Simulation summary

ZnF2(110), ligand transfer F* + Hacac → acac* + HF, which hands acac to a top Zn atom (originally bonded to 5 F), 1.65 nm² cell by r²SCAN+rVV10 (remark: the product has a lower form) → zero-point energy correction to the reaction energy, from separated reactants to separated products -0.10 eV
Si0.5Ge0.5(100)(2×1) with one F per dimer atom, etch step H(g) → H (on its neighbour Si), with the surface's Ge-Si parted (the first reaction of H• near the Ge-Si back bond of (*Si)2(*SiF)GeF), near the site: one Si atom starts bonded to Si at 2.35, Ge at 2.39, Ge at 2.40, Ge at 2.40 Å, 1.22 nm² cell by r²SCAN+rVV10 (remark: one random arrangement of the alloy) → ZPVE correction to ΔE_rxn (product relative to separated reactants) 0.18 eV
Br-covered Ti(0001) (3.4 Br atoms per nm² on the terrace), etch step *TiBr3 + *Br → TiBr4(g) (the Ti is an adatom, and takes Br from the terrace), 1.19 nm² slab cell by r²SCAN+rVV10 (remark: r2SCAN+rVV10's magnetism here may be an artefact; the initial surface has a lower form) → zero-point correction to the reaction energy to the separated products 0.01 eV
non-crystalline SiOₓ of composition x = 1.5 (Si44O66 cell), reaction Si-O + H2 → Si-H + H-O of one molecule with one Si-O bond, one bond chosen as representative, 1.6 Å long, coordination 4 O at the attacked Si and 2 Si at the leaving O, angle at that O 156° by r²SCAN+rVV10 (remark: the glass is a bond-switching model; the attacked bond doesn't fully break) → ΔZPE of reaction (vs. free molecule + bare glass) 0.25 eV
bare Co(0001), reaction SiCl4 → SiCl3* + Cl* (dissociative adsorption), 0.84 nm² cell by r²SCAN+rVV10 (remark: other bonds change too) → ZPE(product) − ZPE(separated reactants) -0.02 eV
β-Si3N4(0001) with 6.0 NH2 and 6.0 NH per nm², etch step (*N)2(*NH)Si(NH2) + HCl(g) + H2O(g) → (*N)2(*NH)SiCl + H2O(g) + NH3(g) (HCl replacing NH2, with H2O as the proton's relay), 1.50 nm² cell by r²SCAN+rVV10 → zero-point energy correction to the reaction energy, from separated reactants to separated products 0.06 eV
otherwise uncovered (11-20) surface of InN, reaction CH3* + H* → CH4(g) (recombinative desorption) at two bonded surface atoms (In-CH3 and N-H), in-plane supercell area 1.40 nm² by r²SCAN+rVV10 (remark: the surface rearranged as it relaxed) → zero-point energy correction to the reaction energy to the separated products -0.05 eV
h-La2O3(0001), bare, etch step ClF3(g) → ClF2 (on 3 La) + F (on 3 La), with the surface's La-O, La-O, La-O and O-O formed, and La-O parted (ClF3 breaking its Cl-F bond), A_cell = 1.20 nm² by r²SCAN+rVV10 (remark: other bonds change too) → ZPE correction to ΔE_rxn (product relative to separated reactants) 0.04 eV
tetragonal SrTiO3(001) (clean, SrO-terminated), etch step SF4(g) → F (on 2 Sr) + F (on 3 Sr and 1 Ti) + SF2 (on 2 O and 2 Sr), with the surface's Ti-O, Sr-O and Sr-O parted (SF4 breaking its S-F bond), 1.21 nm² slab cell by r²SCAN+rVV10 → ZPVE correction to ΔE_rxn (product relative to separated reactants) -0.01 eV
amorphous ZrO2, reaction Zr-O + HBr → Zr-Br + H-O of one molecule with one Zr-O bond, at one 1.94 Å bond picked for a low transition state, with the attacked Zr bonded to 6 O, and the leaving O to 2 Zr at an angle of 150° to the bond by r²SCAN+rVV10 (remark: a learned potential made the glass; other bonds change too; the molecule falls apart with no barrier; the attacked bond doesn't fully break) → ΔZPE of reaction (vs. free molecule + bare glass) 0.18 eV
bare W(110), reaction CCTBA → CO* + C11H10Co2O5* (dissociative adsorption), 1.13 nm² cell by r²SCAN+rVV10 → ZPE(product) − ZPE(separated reactants) -0.13 eV
clean, OH-free siloxane surface of α-quartz SiO2(0001), reaction GaMe3 → GaMe2* + Me* (dissociative adsorption), A_cell = 1.44 nm² by r²SCAN+rVV10 (remark: another bond may react more easily; may be largely strain) → ZPVE correction to the reaction energy from separated reactants to the product 0.13 eV
amorphous Hf2Si2O5N2, reaction Si-O + HBr → Si-Br + H-O of one molecule with one Si-O bond, at one 1.68 Å bond picked as typical, with the attacked Si bonded to 2 O and 2 N, and the leaving O to 1 Si and 2 Hf at angles of 92° and 127° to the bond by r²SCAN+rVV10 (remark: a learned potential made the glass; other bonds change too; the molecule falls apart with no barrier; the attacked bond doesn't fully break) → ΔZPE of reaction (vs. free molecule + bare glass) 0.15 eV
bixbyite-structured Y2O3 (111) surface without adsorbates, etch step (*Cl)2(*O)2(*OH)3YCl → the surface without it + YCl3(g) (YCl3 leaving; once the site has reacted with 3 HCl), A_cell = 1.94 nm² by r²SCAN+rVV10 → zero-point correction to the reaction energy to the separated products -0.07 eV
amorphous ZnSnO3, reaction Zn-O + HF → Zn-F + H-O of one molecule with one Zn-O bond, at one 1.99 Å bond picked as typical, with the attacked Zn bonded to 4 O, and the leaving O to 4 Zn at angles of 90°, 109° and 113° to the bond by r²SCAN+rVV10 (remark: a learned potential made the glass; other bonds change too; the molecule falls apart with no barrier) → ΔZPE of reaction (vs. free molecule + bare glass) 0.12 eV
vitreous La2Hf2O7, reaction Hf-O + H2O → Hf-OH + H-O of one molecule with one Hf-O bond, one representative bond, r = 2.27 Å, attacked atom Hf (neighbors O ×6), leaving atom O (neighbors Hf ×2, La ×2, angles to the bond 90°/97°/171°) by r²SCAN+rVV10 (remark: a learned potential made the glass; other bonds change too; the molecule falls apart with no barrier; the energy may include a settling of the glass) → ΔZPE of reaction (vs. free molecule + bare glass) 0.12 eV
hydroxylated rutile SnO2(110) with 4.7 terminal OH and 4.7 bridging OH per nm², reaction O-H* + SnMe(NMe2)3 → O-Sn(NMe2)3* + CH4 (first ligand exchange), in-plane supercell area 1.29 nm² by r²SCAN+rVV10 (remark: other bonds change too; sensitive to the slab's thickness) → zero-point energy correction to the reaction energy from the separated reactants to the separated products -0.03 eV
hydroxylated alpha-Al2O3 (0001) surface with 15.3 bridging OH groups per square nanometre, reaction O-H* + O-SiH(NMe2)2* → (O)2SiH(NMe2)* + HNMe2 (later ligand exchange; following O-H* + SiH(NMe2)3 → O-SiH(NMe2)2* + HNMe2; the grafted Si is bonded to one O of the surface), in-plane supercell area 1.37 nm² by r²SCAN+rVV10 (remark: other bonds change too) → zero-point energy correction to the reaction energy to the separated products 0.03 eV
hydrogen-passivated Ge(100)-2×1 surface with one hydrogen atom on each dimer atom, etch step (*Ge)GeH3 + *Ge-H → *Ge + *Ge + GeH4(g) (GeH4 leaving, with a neighbour's H; once the site has reacted with 2 H2), A_cell = 1.28 nm² by r²SCAN+rVV10 (remark: may include the relief of strain in an etched pit) → zero-point correction to the reaction energy to the separated products -0.06 eV
vitreous GeO2, reaction Ge-O + NH3 → Ge-NH2 + H-O of one molecule with one Ge-O bond, typical single bond of 1.76 Å, target Ge with first-shell O at 1.74, 1.75, 1.76 and 1.77 Å, departing O bonded to 2 Ge, making 126° with the bond by r²SCAN+rVV10 (remark: a learned potential made the glass; other bonds change too; the attacked bond doesn't fully break) → ΔZPE of reaction (vs. free molecule + bare glass) 0.14 eV
SiBCN glass (H atomic fraction 8%, model stoichiometry Si28B24N54C8H10), reaction B-C + HBr → B-Br + H-C of one molecule with one B-C bond, at one 1.72 Å B–C bond selected for a low transition-state energy, attacked B coordinated by 1 N and 2 C, leaving C by 4 B at 87°, 109° and 119° to that bond by r²SCAN+rVV10 (remark: the glass is a bond-switching model; this glass's gap and easiest reactions may be those of defects; the molecule splits at another bond first) → ΔZPE of reaction (vs. free molecule + bare glass) 0.15 eV
Si(110) with one H on each top Si atom, etch step (*Si)(*SiH)Si(OH)2 + OH(g) → (*SiH)Si(OH)3 + *Si• (OH• breaking the Si-Si back bond; once the site has reacted with 1 H2O), 1.25 nm² slab cell by r²SCAN+rVV10 → ZPVE correction to ΔE_rxn (product relative to separated reactants) 0.12 eV
hydroxylated β-Ga2O3(010) with a terminal-OH coverage of 5.8 per nm² and a bridging-OH coverage of 5.8 per nm², reaction O-GaMe2* + OH → O-GaMe(OH)* + Me (ligand's substitution by a radical; following O-H* + GaMe3 → O-GaMe2* + CH4; the grafted Ga is bonded to one O and one OH of the surface), in-plane supercell area 1.37 nm² by r²SCAN+rVV10 → zero-point energy correction to the reaction energy from the separated reactants to the separated products -0.03 eV
unpassivated GaP(110) surface, etch step *PH2 + *PH → *P + PH3(g) (PH3 forming from PH2 and a neighbouring PH; once the site has reacted with 3 HF), A_cell = 1.25 nm² by r²SCAN+rVV10 (remark: the initial surface may have a lower form; the product's form varies between like surfaces) → zero-point correction to the reaction energy to the separated products -0.08 eV
amorphous CaMgSi2O6, reaction Ca-O + HF → Ca-F + H-O of one molecule with one Ca-O bond, at one 2.29 Å bond picked for a low transition state, with the attacked Ca bonded to 7 O, and the leaving O to 1 Si, 1 Mg and 1 Ca at angles of 93° and 143° to the bond by r²SCAN+rVV10 (remark: a learned potential made the glass; other bonds change too; the molecule falls apart with no barrier; includes a lasting rearrangement of the glass) → ΔZPE of reaction (vs. free molecule + bare glass) 0.09 eV
amorphous GeSe, reaction Ge-Ge + CH3OH → Ge-OCH3 + H-Ge of one molecule with one Ge-Ge bond, at one 2.47 Å bond picked as typical, with the attacked Ge bonded to 2 Se and 2 Ge, and the leaving Ge to 2 Se and 2 Ge at angles of 91°, 102° and 151° to the bond by r²SCAN+rVV10 (remark: a learned potential made the glass; other bonds change too) → ΔZPE of reaction (vs. free molecule + bare glass) -0.04 eV
OH/H-terminated AlN(10-10), with one OH per surface Al and one H per surface N, reaction O-H* + Ti(NMe2)4 → O-Ti(NMe2)3* + HNMe2 (first ligand exchange), in-plane supercell area 0.93 nm² by r²SCAN+rVV10 (remark: other bonds change too) → zero-point energy correction to the reaction energy from the separated reactants to the separated products 0.02 eV
ScF3(100) at its fivefold site, ligand transfer F* + BCl3 → Cl* + BFCl2, which hands Cl to a top Sc atom (originally bonded to 5 F; already with 1 Cl in place of as many F), 1.62 nm² slab cell by r²SCAN+rVV10 (remark: other bonds change too; the product has a lower form) → zero-point energy correction to the reaction energy, from separated reactants to separated products 0.02 eV